Task: estimate the r2SCAN+rVV10 with HSE06 band edges result for a gold antisite on the sodium site in Na2AuSb in Cmcm, No. 63 (in the growth that favours it most).
Answer: defect formation energy E^f for a mid-gap Fermi level 0.56 eV

Task: estimate the r2SCAN with HSE06 band edges result for an oxygen self-interstitial in MgGe2O5 in P-1, No. 2 (in the growth that favours it most).
Answer: defect formation energy E^f for a mid-gap Fermi level 3.76 eV

Q: What does r2SCAN with HSE06 band edges give for a germanium antisite on the dysprosium site in Dy3CuGeSe7 in P63, No. 173 (in the growth that favours it most) (remark: further charges may be stable)?
A: The defect formation energy E^f for a mid-gap Fermi level is 0.63 eV.

Task: estimate the r2SCAN+rVV10 with HSE06 band edges result for a selenium self-interstitial in SbAsSe3 in Pnma, No. 62 (in the growth that favours it most).
Answer: defect formation energy E^f for a mid-gap Fermi level 1.42 eV